Simulation summary

| Crystal | Space group | Case | Method | Remark | Result |
|---|---|---|---|---|---|
| orthorhombic Na2SiO3 | Cmc2_1 | under biaxial strain of +1% in the (010) plane | GGA-PBEsol | - | total energy per atom referenced to zero strain 0.755 meV atom⁻¹; half-trace of the in-plane stress tensor (compression negative) 1.116 GPa |
| orthorhombic Pb2BiTaO6 | Amm2 | under biaxial strain of +3% in the (100) plane, other dimensions fixed | GGA-PBEsol | - | total energy per atom referenced to zero strain 9.299 meV atom⁻¹; half-trace of the in-plane stress tensor (compression negative) 3.093 GPa |
| In2GaAlSb4 | Pmm2 | +1.5% uniaxial strain along [010] | PET-MAD-S 1.6 (machine-learned potential) | - | total energy per atom referenced to zero strain 1.358 meV atom⁻¹; axial stress under uniaxial loading (tensile positive) 0.926 GPa |
| monoclinic Cu2As2O7 | C2 | under biaxial strain of +2% in the (100) plane, other dimensions fixed | GGA-PBE | not the ground state; doubtful | total energy per atom referenced to zero strain 6.394 meV atom⁻¹ |
| Li6PBi | P-6m2 | -0.75% biaxial strain in the (0001) plane | PET-OMAD-S (machine-learned potential) | - | total energy per atom referenced to zero strain 0.588 meV atom⁻¹; half-trace of the in-plane stress tensor (compression negative) -0.728 GPa |
| rhombohedral ordered Sc0.5In0.5N | R-3m | +4.5% [1-100] uniaxial strain, lateral dimensions fixed | GGA-PBE | - | total energy per atom referenced to zero strain 24.94 meV atom⁻¹; axial stress under uniaxial loading (tensile positive) 14.12 GPa |
| SrRuO3 | I4/mcm | -1.2% uniaxial strain along [100] | SevenNet-0 (machine-learned potential) | - | total energy per atom referenced to zero strain 0.690 meV atom⁻¹; axial stress under uniaxial loading (tensile positive) -1.475 GPa |
| orthorhombic In2Ga2PAs2Sb | Pmm2 | uniaxial strain ε = +0.8% along [001] | PET-OMat-S (machine-learned potential) | - | total energy per atom referenced to zero strain 0.270 meV atom⁻¹; axial stress under uniaxial loading (tensile positive) 0.409 GPa |
| rhombohedral InGaZnO4 | R3m | under biaxial strain of -1.5% in the (0001) plane | GGA-PBE | - | total energy per atom referenced to zero strain 4.516 meV atom⁻¹; half-trace of the in-plane stress tensor (compression negative) -4.102 GPa |
| rhombohedral Mg2Ni3Ga | R-3m | +4.5% [1-100] uniaxial strain, lateral dimensions fixed | SevenNet-l3i5 (machine-learned potential) | - | total energy per atom referenced to zero strain 14.01 meV atom⁻¹; axial stress under uniaxial loading (tensile positive) 6.889 GPa |
| orthorhombic SrTiO3 | Amm2 | uniaxial strain ε = -3% along [001] | GGA-PBEsol | - | total energy per atom referenced to zero strain 9.480 meV atom⁻¹; axial stress under uniaxial loading (tensile positive) -8.750 GPa |
| tetragonal FeCl2 | P4_2/mnm | under biaxial strain of -2.4% in the (001) plane, other dimensions fixed | PET-OMat-S (machine-learned potential) | not the ground state | total energy per atom referenced to zero strain 7.420 meV atom⁻¹; half-trace of the in-plane stress tensor (compression negative) -2.464 GPa |